PBEsol ΔSCF on r2SCAN+rVV10 geometries run on CoSi2(111) without adsorbates, its outer trilayer consisting of one Co plane between two Si planes, surface Co atom (bonded to 7 Si, and to N of the adsorbate; 0.2 Å below the adsorbate-free surface's top heavy atom) beside intact adsorbed N2, areal coverage of 0.91 per square nanometer (remark: its lab check passed, but had no case like this) finished: Co 2p3/2 binding energy shift relative to the substrate peak = 0.13 eV
r2SCAN ΔSCF on r2SCAN+rVV10 geometries run on clean (0001) surface of cobalt, surface Co atom (bonded to 9 Co, and to Mo of the adsorbate; 0.2 Å below the adsorbate-free surface's top heavy atom) beside reacted MoCl5 (split into Cl4Mo (on Co) and Cl (on Co)), areal coverage of 1.19 per square nanometer (remark: its lab check passed, but had no case like this; other products may be lower; about the mean of a spin-split line) finished: Co 2p3/2 binding energy shift relative to the substrate peak = 0.17 eV, ΔBE_initial(Co 2p3/2) vs. substrate peak = 0.03 eV, Co 2p3/2 XPS shift due to final-state effects, measured from the substrate's own peak = 0.14 eV